Simulation summary

crystal & space group & system & method & remark & result \\
\hline
HfTaGe & P4/nmm & (100) surface, 9.5 Å film & HSE06 & - & work function 4.3 eV \\
monoclinic RhCo$_3$Mg$_2$Ca$_4$ & C2, monoclinic & - & HISS & - & density of states within about 0.4 eV of the Fermi level 0.404 states/eV per atom; spin polarisation near the Fermi level -7.88 %; largest spin moment on one atom 2.009 μB \\
SnPb5O8 & P2/m & - & r2SCAN & - & volume 16 Å³ per atom \\
B2 rhodium aluminide & Pm$\bar{3}$m, cubic & - & sX-LDA & - & theoretical band gap 0.0 eV \\
pyrochlore lutetium stannate & - & point defect Ta$_{Lu}$, 1 in 8 & PBEsol & - & lattice constant a 10.27 Å; mean distance from the doped site to its 8 nearest neighbours 2.255 Å; change in volume per atom -0.552 % \\
MgHfRhGa & F-43m & - & MS0 & - & refractive index at 193 nm 1.280; extinction coefficient at 193 nm 2.337 \\
monoclinic SnInPt$_2$Ba & P2$_1$/m, monoclinic & - & SevenNet-0 (machine-learned potential) & - & formation energy -0.8 eV per atom \\
monoclinic InAg$_8$Au$_2$(001) surface & C2/m, monoclinic & 18.7 Å film & r2SCAN & - & work function 4.3 eV \\
tetragonal CuYP(110) surface & I4$_1$md, tetragonal & 6.9 Å film & WC & doubtful: it includes the strain energy of another functional's geometry & surface energy 1.5 J/m² \\
monoclinic AgGeSiP$_3$ & Cm, monoclinic & - & PBEsol & - & lowest optical phonon at the zone centre (negative if imaginary) 36.19 cm⁻¹ \\
orthorhombic AlIn$_2$BSb$_4$ & Amm2, orthorhombic & - & PBEsol & - & density of states within about 0.4 eV of the Fermi level 0.111 states/eV per atom \\
tetragonal Pd$_2$Ti$_2$ZrHf & I4/mmm, tetragonal & - & r2SCAN & - & volume 18 Å³ per atom \\
tetragonal Au$_4$Pt(101) surface & I4/m, tetragonal & 10.3 Å film & r2SCAN & - & surface energy 1.2 J/m² \\
rhombohedral SnAsSe$_3$ & R3m, rhombohedral & - & r2SCAN & - & theoretical band gap 0.0 eV \\
hexagonal Co$_6$HfAs$_4$ & P$\bar{6}$m2, hexagonal & point defect O$_{i}^{×}$, 33-atom cell, from the pure elements & PBEsol & - & formation energy 1.2 eV \\
AgAl8 & I4/mmm & (101) surface, 10.9 Å film & HSE06 & - & density of states within about 0.2 eV of the Fermi level 0.391 states/eV per atom \\
ZnGeN2 & I-42d & (110) surface, 4.8 Å film & HSE06 & - & surface energy 1.9 J/m² \\
trigonal TiMn$_2$Li$_2$Se$_6$ & P$\bar{3}$1m, trigonal & - & r2SCAN & - & density 4.824 g/cm³; mean distance to the nearest neighbour 2.594 Å; lattice constant a 6.357 Å; lattice constant c 6.348 Å; mean distance from Li to its 6 nearest neighbours 2.730 Å \\
beta-zirconium monosilicide & - & point defect In$_{Zr}$, 1 in 12 & MACE-MPA-0 (machine-learned potential) & - & substitution energy 3.5 eV \\
monoclinic RuTl$_2$Cl$_2$Br$_4$(110) surface & C2/m, monoclinic & 22.6 Å film & HSE06 & - & theoretical band gap 1.1 eV \\
orthorhombic strontium nickelate (SrNiO$_3$) & Pnma, orthorhombic & (001) slab, 5.3 Å film & r2SCAN & - & ionization potential 5.5 eV \\
Ru3IrNiAl5 & P4mm & Cu substituting for Ni, 1 in 4 & HSE06 & - & substitution energy 0.5 eV \\
orthorhombic AlGaS$_3$ & Pnma, orthorhombic & - & PBEsol & without LO-TO splitting & highest zone-center phonon frequency 431 cm⁻¹ \\
orthorhombic Ga$_2$NiCoIr$_2$FeHf & I2$_1$2$_1$2$_1$, orthorhombic & - & PBEsol & - & net magnetic moment 0.4 μB per atom \\
monoclinic MnGeS$_4$ & C2/m, monoclinic & - & PET-OMat-S (machine-learned potential) & doubtful: it includes the strain energy of another functional's geometry & formation energy -0.4 eV per atom \\
tetragonal Sn$_4$FeMn(100) surface & I422, tetragonal & 12.9 Å film & HSE06 & - & density of states within about 0.2 eV of the Fermi level 0.391 states/eV per atom; spin polarisation near the Fermi level -25.63 %; largest spin moment on one atom 4.070 μB \\
KIrSe2 & R-3m & (11-20) surface, 9.7 Å film & TASK & - & theoretical band gap 0.7 eV \\
hexagonal Cu$_2$Y$_2$Te & P$\bar{6}$m2, hexagonal & - & LDA & - & density of states within about 0.4 eV of the Fermi level 0.611 states/eV per atom \\
tetragonal InSc$_2$Mg & P4/mmm, tetragonal & point defect Cd$_{In}$, 1 in 8 & HISS & - & density of states within about 0.4 eV of the Fermi level 0.463 states/eV per atom \\
orthorhombic Mo$_4$W$_2$Nb(100) surface & Fmmm, orthorhombic & 7.9 Å film & BEEF-vdW & doubtful: it includes the strain energy of another functional's geometry & surface energy 3.5 J/m² \\
trigonal CrLi$_2$O$_2$F & P$\bar{3}$m1, trigonal & - & HSE06 & not the ground state & lattice constant a 2.902 Å; lattice constant c 7.065 Å \\
trigonal Sn$_4$S$_6$SeTe & P3m1, trigonal & point defect Se$_{Sn}^{×}$ (site 4 of 4), 36-atom cell & r2SCAN+D3(BJ) & - & mean outward shift of the defect site's first shell of neighbours -0.019 Å; largest shift of a host atom 0.026 Å \\